Calculations on Sn at the Σ3 (112)[1-10] symmetric tilt grain boundary (coherent twin) in bcc W (substituting for W, 8.13 solute atoms per nm²) with r²SCAN + Landauer transport (remark: this method missed its lab check on pure metals' clean boundaries; may not be converged) yield an additional specific resistance due to the solute of 1.22 fΩ m², a Sharvin-corrected specific resistance of 2.22 fΩ m², a mean electron reflectivity of 65.0 % and an area-normalized Landauer conductance of 0.2932 ×10¹⁵ S/m².